Computed values

We ran r2SCAN+rVV10 on non-crystalline Hf0.94Y0.06O1.97 (remark: a learned potential made the glass) and found that its electronic dielectric constant is 4.37 and its static dielectric constant is 19.3.
We ran r2SCAN+rVV10 on non-crystalline Hf0.49Ti0.29Al0.22O1.89 (remark: a learned potential made the glass; this method failed its lab check; its conductivities tend to be low) and found that its Allen-Feldman thermal conductivity at 300 K is 0.896 W/(m K) and its thermal diffusivity at 300 K is 0.346 mm²/s.
We ran r2SCAN+rVV10 on amorphous Si50B26Al24 oxide (remark: a learned potential made the glass) and found that its electronic dielectric constant is 2.24 and its static dielectric constant is 4.43.
We ran r2SCAN on a-Zr0.56Cu0.37Al0.07 (remark: a learned potential made the glass) and found that its density is 6.913 g/cm³, its mean coordination is 12.257, its mean bond length is 2.967 Å and its formation energy is -0.083 eV/atom.
We ran r2SCAN with HSE06's shift on amorphous Nb44Ta21W18Ti17 oxide (remark: a learned potential made the glass) and found that its calculated Tauc gap is 4.101 eV and its refractive index at 633 nm is 2.068.
We ran r2SCAN+rVV10 on amorphous Ge25In16Sb11Se48 (remark: a learned potential made the glass) and found that its harmonic heat capacity (500 K) is 0.280 J/(g K) and its harmonic heat capacity (600 K) is 0.281 J/(g K).
When amorphous Al29Hf28Y22Zr21 oxide is calculated with r2SCAN+rVV10 (remark: a learned potential made the glass), the electronic dielectric constant is 4.01 and the static dielectric constant is 18.0.
We ran r2SCAN+rVV10 on non-crystalline silicon lanthanum oxynitride (La/(Si+La) = 0.11, N/(N+O) = 0.65) (remark: a learned potential made the glass) and found that its mean Born charge (La) is 4.03 e, its mean Born charge (N) is -2.38 e, its mean Born charge (O) is -2.04 e and its mean Born charge (Si) is 3.23 e.